[r²SCAN+rVV10] NH2/NH-terminated β-Si3N4(0001) with 6.0 NH2 nm⁻² and 6.0 NH nm⁻², surface N atom (bonded to H and Si, and to Hf of the adsorbate; accepting an H bond from N; 0.1 Å above the adsorbate-free surface's top heavy atom) beside the adsorbed product of the step N-H* + Hf(NEt2)4 → N-Hf(NEt2)3* + HNEt2, coverage 0.67 × 10¹⁴ cm⁻² (remark: the product may have lower forms): r(N-H) = 1.01 Å, r(N-Si) = 1.71 Å, N–Hf bond length to the adsorbate = 2.12 Å, r(H···A) as hydrogen-bond acceptor from N–H = 2.24 Å